The reaction SiH3CH3(g) + H* → SiH2CH3* + H2(g) (exchange with a surface group; the two bonds swap partners) at a surface Ge atom next to Si on H-covered Si(001)-2×1 (2.36 nm² cell) was studied in transition-state theory on HSE06-D3(BJ)//r2SCAN+rVV10 with a ωB97M-V cluster correction (remark: not checked against measurements), where its decadic logarithm of the rate of passage over the barrier (s⁻¹ per empty site) starting from gas at 1 Torr and 400 °C equals -12.0, its decadic logarithm of the rate of passage over the barrier (s⁻¹ per empty site) starting from gas at 1 Torr and 600 °C equals -8.4, its decadic logarithm of the rate of passage over the barrier (s⁻¹ per empty site) starting from gas at 1 Torr and 800 °C equals -6.1, its decadic logarithm of the rate of passage over the barrier (s⁻¹ per empty site) starting from gas at 1 Torr and 1000 °C equals -4.5, its log10 k for the surface reaction of the adsorbed reactant (k in s⁻¹, 400 °C) equals -4.1 and its log10 k for the surface reaction of the adsorbed reactant (k in s⁻¹, 600 °C) equals -0.1.
The reaction O-Co(C5H5)* + H2O → O-Co(OH)* + CpH (co-reactant's ligand exchange; following O-H* + CoCp2 → O-Co(C5H5)* + CpH; the grafted Co is bonded to one O and one OH of the surface) on α-cristobalite SiO2(101) with 4.9 single silanols per nm² (1.63 nm² cell) was studied in transition-state theory on RPBE//r2SCAN+rVV10 (remark: r2SCAN+rVV10 missed its lab check on barriers; a spin crossing wasn't calculated; the products lie above the transition state; the reference surface isn't in its lowest form; the reference surface relaxed to a lower form), where its decadic logarithm of the rate per available site in 1/s, from the gas phase over the barrier, at 1 Torr and 100 °C equals -7.4, its decadic logarithm of the rate per available site in 1/s, from the gas phase over the barrier, at 1 Torr and 200 °C equals -5.5, its decadic logarithm of the rate per available site in 1/s, from the gas phase over the barrier, at 1 Torr and 300 °C equals -4.2 and its decadic logarithm of the rate per available site in 1/s, from the gas phase over the barrier, at 1 Torr and 400 °C equals -3.3.
Within transition-state theory on ωB97M-V//r2SCAN+rVV10 with a CCSD(T) cluster correction, the etch step (*Si)Si(OH)3 + H2O(g) → *SiH + Si(OH)4(g) (H2O breaking the last Si-Si back bond; once the site has reacted with 2 H2O) on mono-H-terminated Si(100)-(2×1) (one H bonded to each dimer atom) (1.18 nm² supercell) (remark: r2SCAN+rVV10 missed its lab check on barriers; a higher saddle may lie on the way) is found to have a log10 of the rate in s⁻¹ at which a free site reacts over the barrier with the gas at 1 Torr, 25 °C of -19.2, a log10 of the rate in s⁻¹ at which a free site reacts over the barrier with the gas at 1 Torr, 250 °C of -10.2, a log10 of the rate in s⁻¹ at which a free site reacts over the barrier with the gas at 1 Torr, 600 °C of -5.3, a log10 k (k in s⁻¹) at 25 °C, starting from the adsorbed state of -15.0, a log10 k (k in s⁻¹) at 250 °C, starting from the adsorbed state of -3.5 and a log10 k (k in s⁻¹) at 600 °C, starting from the adsorbed state of 2.6.
The etch step (*N)2(*NH)Si(OCH3) + HF(g) → (*N)2SiF(OCH3)···*NH2 (HF adding across the Si-N back bond (to *NH)) on β-phase Si3N4 (0001) surface functionalized with NH2 at 6.0 groups/nm² and NH at 6.0 groups/nm² (cell area 1.50 nm²) was studied in transition-state theory on rev-vdW-DF2//r2SCAN+rVV10 (remark: r2SCAN+rVV10 missed its lab check on barriers), where its log base 10 of the number of barrier crossings per second per open site from the gas at 250 °C and 1 Torr equals -4.3, its log base 10 of the number of barrier crossings per second per open site from the gas at 600 °C and 1 Torr equals -1.7, its log₁₀ of the surface reaction rate constant k (s⁻¹) from the adsorbed state at 25 °C equals -10.9, its log₁₀ of the surface reaction rate constant k (s⁻¹) from the adsorbed state at 250 °C equals -0.9 and its log₁₀ of the surface reaction rate constant k (s⁻¹) from the adsorbed state at 600 °C equals 4.4.
Within transition-state theory on rev-vdW-DF2//r2SCAN+rVV10, the reaction Si2H6(g) + H* → SiH3* + SiH4(g) (exchange with a surface group; the two bonds swap partners) at a surface Ge atom on H-covered Ge(001)-2×1 (2.56 nm² cell) (remark: not checked against measurements) is found to have a decadic logarithm of the rate per available site in 1/s, from the gas phase over the barrier, at 1 Torr and 300 °C of -12.3, a decadic logarithm of the rate per available site in 1/s, from the gas phase over the barrier, at 1 Torr and 400 °C of -10.0, a decadic logarithm of the rate per available site in 1/s, from the gas phase over the barrier, at 1 Torr and 500 °C of -8.3, a log10 k (s⁻¹) for barrier crossing from the adsorbed state, 300 °C of -4.2, a log10 k (s⁻¹) for barrier crossing from the adsorbed state, 400 °C of -1.6 and a log10 k (s⁻¹) for barrier crossing from the adsorbed state, 500 °C of 0.3.
Within transition-state theory on ωB97M-V//r2SCAN+rVV10, the etch step CF3I(g) → CF3 (on 1 O and 2 Sr) + I (on 2 Sr) (CF3I breaking its C-I bond) on bare tetragonal SrTiO3(001), SrO-ended (1.21 nm² cell) (remark: not checked against measurements) is found to have a log10 of the rate in s⁻¹ at which a free site reacts over the barrier with the gas at 1 Torr, 250 °C of -9.8, a log10 of the rate in s⁻¹ at which a free site reacts over the barrier with the gas at 1 Torr, 600 °C of -5.0, a log10 k (k in s⁻¹) at 25 °C, starting from the adsorbed state of -19.9, a log10 k (k in s⁻¹) at 250 °C, starting from the adsorbed state of -5.8 and a log10 k (k in s⁻¹) at 600 °C, starting from the adsorbed state of 1.7.
The reaction CH3(g) + H* → CH4(g) (abstraction by a radical) at a surface C atom on H-covered diamond(001)-2×1 (1.01 nm² supercell) was studied in transition-state theory on HSE06-D3(BJ)//r2SCAN+rVV10 (remark: r2SCAN+rVV10 missed its lab check on barriers), where its decadic logarithm of the rate per available site in 1/s, from the gas phase over the barrier, at 1 Torr and 700 °C equals 2.1, its decadic logarithm of the rate per available site in 1/s, from the gas phase over the barrier, at 1 Torr and 900 °C equals 2.4 and its decadic logarithm of the rate per available site in 1/s, from the gas phase over the barrier, at 1 Torr and 1100 °C equals 2.7.
The reaction NH2N(CH3)2(g) → NH2* + N(CH3)2* (dissociative adsorption; NH2 goes to the N atom and N(CH3)2 to the Ga atom) at two top atoms that surface each other across a trough (bare Ga and bare N) on clean (10-10)-oriented GaN surface (1.32 nm² supercell) was studied in transition-state theory on rev-vdW-DF2//r2SCAN+rVV10 (remark: r2SCAN+rVV10 missed its lab check on barriers), where its decadic logarithm of the rate per available site in 1/s, from the gas phase over the barrier, at 1 Torr and 700 °C equals -0.2, its decadic logarithm of the rate per available site in 1/s, from the gas phase over the barrier, at 1 Torr and 900 °C equals 0.2, its decadic logarithm of the rate per available site in 1/s, from the gas phase over the barrier, at 1 Torr and 1100 °C equals 0.5, its log10 k (s⁻¹) for barrier crossing from the adsorbed state, 700 °C equals 2.9, its log10 k (s⁻¹) for barrier crossing from the adsorbed state, 900 °C equals 5.0 and its log10 k (s⁻¹) for barrier crossing from the adsorbed state, 1100 °C equals 6.4.
Within transition-state theory on r2SCAN+rVV10, the reaction H2(g) → H* + H* (dissociative adsorption; H goes to the Al adatom and H to the N rest atom) at an adatom and the nearest rest atom (bare Al and bare N) on clean AlN(000-1)-(2×2) surface with Al adatoms (1.00 nm² supercell) (remark: this method missed its lab check on barriers) is found to have a decadic logarithm of the rate per available site in 1/s, from the gas phase over the barrier, at 1 Torr and 1100 °C of 3.0, a decadic logarithm of the rate per available site in 1/s, from the gas phase over the barrier, at 1 Torr and 1350 °C of 3.1 and a decadic logarithm of the rate per available site in 1/s, from the gas phase over the barrier, at 1 Torr and 1600 °C of 3.3.